crystal; functional; remark; enthalpy change for the reaction at 298 K [kJ/mol]
the gas-phase reaction NbI3 → NbI2 + I; ωB97M-V//PBE0-D3(BJ) in PySCF; not checked against measurements; 266.9